Within HSE06, MgCdZnSe3 (space group P3m1, #156) is found to have an E_form of -1.00 eV atom⁻¹.
Within HSE06, Sc4PtAu2Zn (space group R-3m, #166) (remark: doubtful: it includes the strain energy of another functional's geometry) is found to have an E_form of -0.89 eV atom⁻¹.
VCu7Ru (space group Imm2) was studied in r2SCAN+D3(BJ)-ATM (remark: doubtful: it includes the strain energy of another functional's geometry), where its E_form equals 0.10 eV atom⁻¹.
Within MACE-MPA-0 (machine-learned potential), CsCrSe2 (space group R-3m) is found to have an E_form of -0.75 eV atom⁻¹.
Zr4CuAu3AlGa3 (space group R3m) was studied in r2SCAN+SOC, where its E_form equals -0.63 eV atom⁻¹.
Within r2SCAN+rVV10, VMnAl2 (space group F-43m) is found to have an E_form of -0.22 eV atom⁻¹.
CdZn2SSe2 (space group I-4m2) was studied in PET-MAD-S 1.6+D3(BJ) (machine-learned potential), where its E_form equals -0.86 eV atom⁻¹.
Bi2SiO5 (space group Cmc21) was studied in WC (remark: doubtful: it includes the strain energy of another functional's geometry), where its E_form equals -1.89 eV atom⁻¹.
Within HSE06, Ga2PSb (space group P3m1) (remark: doubtful: it includes the strain energy of another functional's geometry) is found to have an E_form of -0.29 eV atom⁻¹.
Within PBEsol, Y6As5Bi (space group C2/m, #12) is found to have an E_form of -1.46 eV atom⁻¹.
MnPd4Zn3 (space group Pmmm, #47) was studied in PBEsol, where its E_form equals -0.46 eV atom⁻¹.
Within OFR2, MgLa2Y (space group I-4m2) is found to have an E_form of 0.02 eV atom⁻¹.